Simulation summary

MgLi2SiTe4 (space group I-42m), ε_[100] = -2%, uniaxial / r2SCAN / energy relative to the unstrained structure 0.844 meV per atom / uniaxial normal stress (compression negative) -0.431 GPa
NaBe4P3 (space group R-3m) / r2SCAN / formation energy from the elements -0.43 eV per atom
Cu2GeS2Se (space group Imm2), -1% (001) biaxial strain / r2SCAN / unit-cell parameter a 3.792 angstrom / b-axis length 11.15 angstrom / c 5.442 angstrom / calculated density 4.948 g/cm3 / avg. NN distance rNN 2.274 angstrom / distance from germanium to the closest atom in its first coordination shell 2.219 angstrom
HfTi2Cu2NiAl3 (space group Amm2) / PBEsol / formation energy from the elements -0.43 eV per atom